We ran MACE-MPA-0 (machine-learned potential) on delafossite copper tantalum nitride (space group R-3m, No. 166) ((0001)-plane biaxial strain: +2.4%) and found that its energy relative to the unstrained cell is 18.81 meV/atom and its mean in-plane stress, positive in tension is 9.408 GPa.

We ran PBE+D3(BJ) on BiSbSeTe2 (space group P21/m, No. 11) (+2.4% uniaxial deformation along [100]) and found that its energy relative to the unstrained cell is 2.959 meV/atom and its uniaxial stress, positive in tension is 1.294 GPa.

When ordered In0.75Ga0.25N (space group Cm, No. 8) ((001)-plane biaxial strain: +1.2%) is calculated with GFN1-xTB (tight binding), the energy relative to the unstrained cell is 1.784 meV/atom and the mean in-plane stress, positive in tension is 1.441 GPa.

We ran SevenNet-0 (machine-learned potential) on Mn3ZnF8 (space group P-42m, No. 111) (-2.4% uniaxial deformation along [001]) and found that its energy relative to the unstrained cell is 2.326 meV/atom and its uniaxial stress, positive in tension is -2.608 GPa.

When macedonite (lead titanate) ((001)-plane biaxial strain: +3%) is calculated with SCAN, the energy relative to the unstrained cell is 18.46 meV/atom and the mean in-plane stress, positive in tension is 7.587 GPa.

We ran revPBE+U+D4 on Mg2ZnO3 (space group P-3m1) (+2% biaxial strain in the (0001) plane) and found that its energy relative to the unstrained cell is 6.459 meV/atom and its mean in-plane stress, positive in tension is 4.330 GPa.

We ran EAM (force field) on CoPd (space group P3m1, No. 156) (-1.2% uniaxial deformation along [0001]) and found that its energy relative to the unstrained cell is 1.170 meV/atom and its uniaxial stress, positive in tension is -2.367 GPa.

When ordered LaCl1.5I1.5 (space group Amm2, No. 38) (+0.75% uniaxial deformation along [100]) is calculated with optB88-vdW, the energy relative to the unstrained cell is 0.238 meV/atom and the uniaxial stress, positive in tension is 0.312 GPa.

When rhombohedral barium titanate ((0001)-plane biaxial strain: +1%) is calculated with rigid-ion Morse (force field) (remark: doubtful), the energy relative to the unstrained cell is 2.937 meV/atom and the mean in-plane stress, positive in tension is 3.609 GPa.

We ran MACE-MPA-0+D3(BJ) (machine-learned potential) on B3N2P (space group Cm, No. 8) (+1.2% uniaxial deformation along [010]) (remark: doubtful: it relaxed to a cell whose proportions differ from the given one's by over 8%) and found that its energy relative to the unstrained cell is 0.901 meV/atom and its uniaxial stress, positive in tension is 3.203 GPa.

When Ni3SO6 (space group R3) (+0.75% biaxial strain in the (0001) plane) is calculated with MACE-MPA-0 (machine-learned potential) (remark: not the ground state), the energy relative to the unstrained cell is 1.434 meV/atom and the mean in-plane stress, positive in tension is 3.260 GPa.

We ran PBE+D3(BJ) on InS (space group P-6m2) (+3% biaxial strain in the (0001) plane) and found that its energy relative to the unstrained cell is 11.48 meV/atom and its mean in-plane stress, positive in tension is 2.449 GPa.

When Fe7Pt8Ni (space group Cmmm, No. 65) ((001)-plane biaxial strain: -2%) is calculated with MACE-MPA-0 (machine-learned potential), the energy relative to the unstrained cell is 12.57 meV/atom and the mean in-plane stress, positive in tension is -7.268 GPa.

We ran PBEsol on B2 cesium chloride ((001)-plane biaxial strain: +0.75%) and found that its energy relative to the unstrained cell is 0.381 meV/atom and its mean in-plane stress, positive in tension is 0.311 GPa.

We ran LDA on Rb2CsScF6 (space group I4/m, No. 87) ((110)-plane biaxial strain: +2.4%) and found that its energy relative to the unstrained cell is 5.036 meV/atom and its mean in-plane stress, positive in tension is 1.729 GPa.

When Al3InN4 (space group Cm) (+1.5% uniaxial strain along [010]) is calculated with PBEsol, the energy relative to the unstrained cell is 2.016 meV/atom and the uniaxial stress, positive in tension is 3.776 GPa.

We ran PET-OMAD-S (machine-learned potential) on ordered PtGe0.5Si0.5 (space group Pmn21, No. 31) (applied [001]–[100] shear of +3.6%) and found that its energy relative to the unstrained cell is 5.399 meV/atom and its shear stress is 3.120 GPa.

We ran WC on potassium trisulfide (space group Cmc21, No. 36) ((001) plane strained biaxially by +3%, remaining dimensions unchanged) and found that its energy relative to the unstrained cell is 6.828 meV/atom and its mean in-plane stress, positive in tension is 1.275 GPa.

When Na5Sb5P6H2 (space group Cm, No. 8) (applied [100]–[010] shear of +3%) is calculated with PET-OMat-S (machine-learned potential), the energy relative to the unstrained cell is 0.761 meV/atom and the shear stress is 0.338 GPa.

We ran GFN1-xTB (tight binding) on ordered In0.25Ga0.25Al0.5P (space group P3m1, No. 156) ((0001) plane strained biaxially by +3%, remaining dimensions unchanged) and found that its energy relative to the unstrained cell is 19.52 meV/atom and its mean in-plane stress, positive in tension is 4.253 GPa.

We ran PET-MAD-S 1.6 (machine-learned potential) on ordered Hg0.5Zn0.5S (space group P63mc, No. 186) (applied [1-100]–[0001] shear of +6.75%) and found that its energy relative to the unstrained cell is 5.816 meV/atom and its shear stress is 1.212 GPa.

We ran LDA on zinc telluride (space group P63mc, No. 186) ((0001)-plane biaxial strain: +1%) and found that its energy relative to the unstrained cell is 1.729 meV/atom and its mean in-plane stress, positive in tension is 0.978 GPa.

We ran PBE on ordered CdS0.5Se0.5 (space group P-4m2, No. 115) (+2% [100] uniaxial strain, lateral dimensions fixed) and found that its energy relative to the unstrained cell is 2.086 meV/atom and its uniaxial stress, positive in tension is 1.466 GPa.

When MnFeCo2Ni4 (space group Pmm2, No. 25) (+1.2% uniaxial deformation along [001]) is calculated with MACE-MPA-0 (machine-learned potential), the energy relative to the unstrained cell is 0.866 meV/atom and the uniaxial stress, positive in tension is 2.078 GPa.

We ran EAM (force field) on ordered W0.5Mo0.5 (space group Cmmm, No. 65) ((010) plane strained biaxially by +1.5%, remaining dimensions unchanged) and found that its energy relative to the unstrained cell is 14.60 meV/atom and its mean in-plane stress, positive in tension is 9.487 GPa.

When SiGeP2O (space group P21, No. 4) ((010)-plane biaxial strain: +1.5%) is calculated with SevenNet-l3i5+D3(BJ) (machine-learned potential), the energy relative to the unstrained cell is 3.314 meV/atom and the mean in-plane stress, positive in tension is 2.043 GPa.

When ordered In0.75Ga0.25Te0.5Se0.5 (space group P3m1, No. 156) ((0001)-plane biaxial strain: +1%) is calculated with PBE+D3(BJ), the energy relative to the unstrained cell is 1.268 meV/atom and the mean in-plane stress, positive in tension is 0.673 GPa.

When trirutile-type magnesium tantalate (+3.6% uniaxial deformation along [001]) is calculated with PET-MAD-S 1.6 (machine-learned potential), the energy relative to the unstrained cell is 13.42 meV/atom and the uniaxial stress, positive in tension is 10.47 GPa.

We ran PBEsol on ordered Cd0.5Zn0.5S (space group P3m1, No. 156) (+2% [0001] uniaxial strain, lateral dimensions fixed) and found that its energy relative to the unstrained cell is 3.009 meV/atom and its uniaxial stress, positive in tension is 2.479 GPa.

We ran PET-MAD-S 1.6 (machine-learned potential) on Ge2SiN4 (space group P21/m) (+3% uniaxial strain along [001]) and found that its energy relative to the unstrained cell is 8.266 meV/atom and its uniaxial stress, positive in tension is 7.707 GPa.

When LiBiCl6 (space group R-3, No. 148) (-1% uniaxial deformation along [0001]) is calculated with PBEsol, the energy relative to the unstrained cell is 0.267 meV/atom and the uniaxial stress, positive in tension is -0.273 GPa.

We ran SevenNet-0 (machine-learned potential) on Pt3NiGe2Si2 (space group Pm, No. 6) (+3.6% [010] uniaxial strain, lateral dimensions fixed) and found that its energy relative to the unstrained cell is 8.241 meV/atom and its uniaxial stress, positive in tension is 4.693 GPa.